Calculated properties

formula	system	method	remark	segregation energy relative to a substitutional site in bulk CuAl2 (negative = favorable segregation) [eV]
silicon substituting for copper at the coincidence interface between Al-terminated θ-CuAl2(001) and N-terminated WC-type TaN(0001)	substitution at the most compressed Cu site, coverage one solute per 1.08 nm², 3 and 15 surface cells matched, relative rotation 15°, TaN strained 0.1% and -3.7%	r2SCAN	not checked against measurements; an idealized interface, with no sites tried inside the TaN	-0.14